Calculated properties

Within PBE+D3(BJ), NbMoReWS8 (Pmm2, #25) is found to have a density of states within about 0.4 eV of the Fermi level of 0.358 states/eV per atom. TiVW2N2 (C222_1, #20) (biaxially strained by -3% in the (001) plane, cell otherwise fixed) was studied in PBE, where its density of states within about 0.4 eV of the Fermi level equals 0.413 states/eV per atom, its energy relative to the unstrained cell equals 46.15 meV/atom and its mean in-plane stress, positive in tension equals -22.52 GPa. Within PBEsol, W3Mo5N8 (Cm, #8) (biaxially strained by +2% in the (001) plane, cell otherwise fixed) is found to have a density of states within about 0.4 eV of the Fermi level of 0.391 states/eV per atom, an energy relative to the unstrained cell of 17.42 meV/atom and a mean in-plane stress, positive in tension of 13.60 GPa. tetragonal PbVO3 (NSP calculation) was studied in optB86b-vdW, where its density of states within about 0.4 eV of the Fermi level equals 0.362 states/eV per atom. Ta5V2C6Si (R3m) (+1% biaxial strain in the (0001) plane) was studied in r2SCAN, where its density of states within about 0.4 eV of the Fermi level equals 0.452 states/eV per atom, its energy relative to the unstrained cell equals 3.677 meV/atom and its mean in-plane stress, positive in tension equals 5.186 GPa. Within PBEsol, TiV3Co4Si4 (Pm, #6) (uniaxially strained by -1.6% along [100]) is found to have a density of states within about 0.4 eV of the Fermi level of 0.776 states/eV per atom, an energy relative to the unstrained cell of 2.567 meV/atom and a uniaxial stress, positive in tension of -4.173 GPa. Within PBE, AuCu9Ga2 (P3m1, #156) ((0001) plane strained biaxially by +0.8%) (remark: doubtful) is found to have a density of states within about 0.4 eV of the Fermi level of 0.322 states/eV per atom. Within LDA (VWN), TaSn3Se8 (P2/m) is found to have a density of states within about 0.4 eV of the Fermi level of 0.236 states/eV per atom. Within PBE, HfTi2VS8 (Pmmm, #47) (biaxially strained by +2% in the (100) plane, cell otherwise fixed) (remark: doubtful: the average over energy may be far from the value at the Fermi level itself, and can even change the other way) is found to have a density of states within about 0.4 eV of the Fermi level of 0.363 states/eV per atom and a spin polarisation near the Fermi level of 59.25 %. Within r2SCAN, Fe2Si5 (P4/mmm, #123) is found to have a density of states within about 0.4 eV of the Fermi level of 0.333 states/eV per atom. MoGeSi (Pmc2_1, #26) was studied in SCAN, where its density of states within about 0.4 eV of the Fermi level equals 0.096 states/eV per atom. Within PBEsol, Mn3Cd3O8 (C2/m, #12) (+1.5% [010] uniaxial strain, lateral dimensions fixed) (remark: doubtful) is found to have a density of states within about 0.4 eV of the Fermi level of 0.256 states/eV per atom and a spin polarisation near the Fermi level of 13.70 %. Within r2SCAN, Pd3P (I-4) is found to have a density of states within about 0.4 eV of the Fermi level of 0.389 states/eV per atom. Ge3Si5C4 (Pm) (+1.6% biaxial strain in the (100) plane) was studied in rSCAN, where its density of states within about 0.4 eV of the Fermi level equals 0.152 states/eV per atom. Hf2Zr5CN6 (Cm, #8) (biaxially strained by +2.4% in the (001) plane, cell otherwise fixed) was studied in PBE, where its density of states within about 0.4 eV of the Fermi level equals 0.303 states/eV per atom. Within PBE, Ni4In7Sb (R3m) (+2.4% biaxial strain in the (0001) plane, other dimensions held) is found to have a density of states within about 0.4 eV of the Fermi level of 0.488 states/eV per atom, an energy relative to the unstrained cell of 10.92 meV/atom and a mean in-plane stress, positive in tension of 3.628 GPa. Ta3CS2 (Amm2, #38) was studied in PBEsol, where its density of states within about 0.4 eV of the Fermi level equals 0.482 states/eV per atom. NbMo3Se2Te6 (Imm2) was studied in r2SCAN+rVV10 (remark: doubtful), where its density of states within about 0.4 eV of the Fermi level equals 0.301 states/eV per atom. Within r2SCAN, ZrTi3V2N6 (Pmm2, #25) is found to have a density of states within about 0.4 eV of the Fermi level of 0.563 states/eV per atom. TaZrTi2O8 (Cmm2, #35) was studied in WC (remark: doubtful), where its density of states within about 0.4 eV of the Fermi level equals 0.344 states/eV per atom and its spin polarisation near the Fermi level equals 54.72 %. Within PBEsol, Ta5Ge3 (I4/mcm, #140) ((001) plane strained biaxially by -1%) is found to have a density of states within about 0.4 eV of the Fermi level of 0.374 states/eV per atom. Within optB88-vdW, MgCo6Ge3Si3 (P-6m2, #187) (P = 6 GPa) is found to have a density of states within about 0.4 eV of the Fermi level of 0.491 states/eV per atom. Within PBEsol, IrAl (R-3m, #166) is found to have a density of states within about 0.4 eV of the Fermi level of 0.502 states/eV per atom. Within PBE+D3(BJ), V4S3Se2Te3 (P3m1, #156) is found to have a density of states within about 0.4 eV of the Fermi level of 0.628 states/eV per atom, a spin polarisation near the Fermi level of -25.79 % and a largest spin moment on one atom of 0.825 μB.